DFT results

CuAl2SbSe2 [I-4m2]; PET-MAD-S 1.6 (machine-learned potential); polycrystalline shear modulus in the Voigt-Reuss-Hill approximation: 28.89 GPa; Hill Young's modulus EH: 74.64 GPa; elastic constant C11: 106.2 GPa; elastic constant C12: 26.94 GPa; elastic constant C13: 47.32 GPa; elastic constant C33: 81.90 GPa
CoAlWTi3 [Amm2, #38]; PET-OMat-S (machine-learned potential); polycrystalline shear modulus in the Voigt-Reuss-Hill approximation: 60.38 GPa; Hill Young's modulus EH: 158.2 GPa; Poisson's ratio (Voigt–Reuss–Hill average): 0.310; polycrystalline longitudinal elastic wave velocity vl: 5.404 km/s; polycrystalline transverse sound velocity: 2.836 km/s; θD from elastic constants: 380.9 K
In2RhCa [Cmcm, #63]; SevenNet-l3i5 (machine-learned potential); polycrystalline shear modulus in the Voigt-Reuss-Hill approximation: 15.12 GPa; Hill Young's modulus EH: 42.13 GPa; Poisson's ratio (Voigt–Reuss–Hill average): 0.393; polycrystalline longitudinal elastic wave velocity vl: 3.560 km/s; polycrystalline transverse sound velocity: 1.494 km/s; θD from elastic constants: 177.3 K
Nb3Mo2Ru [Cmmm]; PET-OMAD-S (machine-learned potential); polycrystalline shear modulus in the Voigt-Reuss-Hill approximation: 77.71 GPa; Hill Young's modulus EH: 208.1 GPa; Poisson's ratio (Voigt–Reuss–Hill average): 0.339; polycrystalline longitudinal elastic wave velocity vl: 5.681 km/s; polycrystalline transverse sound velocity: 2.803 km/s; θD from elastic constants: 371.8 K
C2H5F6N2Bi [P21/c]; rVV10; polycrystalline shear modulus in the Voigt-Reuss-Hill approximation: 6.61 GPa; Hill Young's modulus EH: 17.02 GPa; Poisson's ratio (Voigt–Reuss–Hill average): 0.286
Bi4Rh3CoP4 [P1, #1]; MACE-MPA-0 (machine-learned potential); polycrystalline shear modulus in the Voigt-Reuss-Hill approximation: 40.88 GPa; Hill Young's modulus EH: 107.5 GPa; Poisson's ratio (Voigt–Reuss–Hill average): 0.315; polycrystalline longitudinal elastic wave velocity vl: 4.033 km/s; polycrystalline transverse sound velocity: 2.095 km/s; θD from elastic constants: 258.4 K
Na9PTe3 [Pm-3m, #221]; DFT (PBEsol); polycrystalline shear modulus in the Voigt-Reuss-Hill approximation: 13.51 GPa; Hill Young's modulus EH: 33.63 GPa; elastic constant C11: 34.71 GPa; elastic constant C12: 15.56 GPa; elastic constant C44: 17.02 GPa
ordered NbW0.2Mo0.8 [P4/mmm, #123]; PET-OMat-S (machine-learned potential); polycrystalline shear modulus in the Voigt-Reuss-Hill approximation: 56.11 GPa; Hill Young's modulus EH: 154.8 GPa; elastic constant C11: 336.0 GPa; elastic constant C12: 153.4 GPa; elastic constant C13: 153.6 GPa; elastic constant C33: 337.5 GPa
Ti3Nb3Pd2 [R32]; PET-OMat-S (machine-learned potential); polycrystalline shear modulus in the Voigt-Reuss-Hill approximation: 65.67 GPa; Hill Young's modulus EH: 172.2 GPa; elastic constant C11: 236.1 GPa; elastic constant C12: 104.8 GPa; elastic constant C13: 117.2 GPa; elastic constant C33: 218.4 GPa
RhCu7 [P-6m2]; GFN1-xTB (tight binding); polycrystalline shear modulus in the Voigt-Reuss-Hill approximation: 14.98 GPa; Hill Young's modulus EH: 42.35 GPa; elastic constant C11: 129.0 GPa; elastic constant C12: 89.68 GPa; elastic constant C13: 45.61 GPa; elastic constant C33: 122.8 GPa
TlRhTaLi [F-43m, #216]; r2SCAN meta-GGA; polycrystalline shear modulus in the Voigt-Reuss-Hill approximation: 57.45 GPa; Hill Young's modulus EH: 153.4 GPa; elastic constant C11: 200.0 GPa; elastic constant C12: 132.4 GPa; elastic constant C44: 81.92 GPa
HfKS2 [R-3m, #166]; PET-OMAD-S (machine-learned potential); polycrystalline shear modulus in the Voigt-Reuss-Hill approximation: 37.06 GPa; Hill Young's modulus EH: 93.10 GPa; elastic constant C11: 119.4 GPa; elastic constant C12: 34.46 GPa; elastic constant C13: 40.39 GPa; elastic constant C33: 103.4 GPa
copper thiophosphate [P-43m, #215]; DFT (PBEsol); polycrystalline shear modulus in the Voigt-Reuss-Hill approximation: 33.65 GPa; Hill Young's modulus EH: 90.34 GPa; elastic constant C11: 122.3 GPa; elastic constant C12: 82.08 GPa; elastic constant C44: 47.47 GPa; Poisson's ratio (Voigt–Reuss–Hill average): 0.342
PtCo2FeN [P4/mmm, #123]; SevenNet-0 (machine-learned potential); polycrystalline shear modulus in the Voigt-Reuss-Hill approximation: 72.14 GPa; Hill Young's modulus EH: 192.0 GPa; elastic constant C11: 365.8 GPa; elastic constant C12: 117.6 GPa; elastic constant C13: 127.4 GPa; elastic constant C33: 251.3 GPa
Pd2PtCa [P4/mmm, #123]; PET-OMat-S (machine-learned potential); polycrystalline shear modulus in the Voigt-Reuss-Hill approximation: 37.60 GPa; Hill Young's modulus EH: 100.9 GPa; elastic constant C11: 135.7 GPa; elastic constant C12: 93.74 GPa; elastic constant C13: 90.80 GPa; elastic constant C33: 135.4 GPa
Nb4CrMoB4 [P4/m], on the lattice of Nb4CrCuB4; MACE-MPA-0 (machine-learned potential); polycrystalline shear modulus in the Voigt-Reuss-Hill approximation: 181.7 GPa; Hill Young's modulus EH: 467.7 GPa; elastic constant C11: 580.5 GPa; elastic constant C12: 242.5 GPa; elastic constant C13: 269.6 GPa; elastic constant C33: 571.2 GPa